First-principles data

SrZnInGa2 in C2 by r²SCAN → lattice constant a 6.265 Å, b 11.34 Å, c-axis lattice parameter 4.431 Å, crystal density 6.077 g/cm^3, mean NN distance 2.748 Å, avg. distance from In to its 4 NNs 2.729 Å
Ca3Mg2Ga in Cmmm, (100)-oriented surface, slab thickness = 8.0 Å by r²SCAN+SOC (remark: doubtful: it includes the strain energy of another functional's geometry) → surface energy σ 0.67 J/m2
SrLa2RuO6 in R-3, F_O defect, on 1 of 24 sublattice sites by r²SCAN → net magnetic moment of the simulation cell (spin only) 7 μB, largest atomic spin magnetic moment 1.340 μB
NbPd2Al3 in P4/mmm by PBEsol → bulk modulus B0 165 GPa
Y2ZrO5 in C2/c, N_O defect (site 3 of 3), on 1 of 20 sublattice sites by r²SCAN → net magnetic moment of the simulation cell (spin only) 1 μB, largest atomic spin magnetic moment 0.725 μB
Co2AlSi2 in P-3m1, As_Al defect, on 1 of 6 sublattice sites by AM05 → density of states within about 0.4 eV of the Fermi energy 0.279 states/eV per atom
La10In3Sb3 in P-62m by r²SCAN+rVV10 → density of states within about 0.4 eV of the Fermi energy 1.026 states/eV per atom
LaGe3 in R-3m, neutral He_i defect, in the germanium-rich limit, using a cell of 48 atoms by PET-MAD-S 1.6 (machine-learned potential) → defect formation energy 2.03 eV
HfZr2Se2Te4 in P1, Sb_Te defect (site 1 of 4), on 1 of 16 sublattice sites by HISS → density of states within about 0.4 eV of the Fermi energy 0.140 states/eV per atom
CrPd5P in P4/mmm, Se substituting for P, 1 in 4 by r²SCAN → density of states within about 0.4 eV of the Fermi energy 0.659 states/eV per atom, near-EF spin polarization 64.01 %, net magnetic moment of the simulation cell (spin only) 14.89 μB, largest atomic spin magnetic moment 3.639 μB
VOF2 in Imm2, 2D slab, layer count 3 by PBEsol+DMFT → highest long-lived on-site d-electron moment in the paramagnetic (PM) phase 1.057 μB, maximum equal-time d-shell moment 1.562 μB
HfSiGe5C7 in Cm by r²SCAN → harmonic average of the effective mass of holes over crystal directions 0.685 m_0, mixing enthalpy with respect to Imm2 HfSi6C7 and Imm2 HfGe6C7 6.059 meV per atom